Calculated properties

compound, system, functional, remark, "energy of molecular adsorption, with negative values meaning bound [eV]"
bare ruthenium(0001), "bis(ethylcyclopentadienyl)ruthenium adsorbed on a full inhibitor layer of butyltrihydroxysilane (bound by Si(nBu)(OH)3 → SiC4H11O3* + ½ H2; 5.1 per nm²), less one molecule per cell,, 1.57 nm² cell", r2SCAN+rVV10, not checked against measurements; the reference layer relaxed to a lower form, -0.59
amorphous HfO2 surface bearing 6.7 OH groups per nm², "MoCl5 adsorbed on a full inhibitor layer of bis(dimethylamino)dimethylsilane (bound by SiMe2(NMe2)2 + H* → SiC4H12N* + C2H7N; 1.7 per nm²), less one molecule per cell,, 1.19 nm² cell", HSE06-D3(BJ)//r2SCAN+rVV10, not checked against measurements; its electronic state is in doubt; one patch of a glass that a learned potential made, -1.11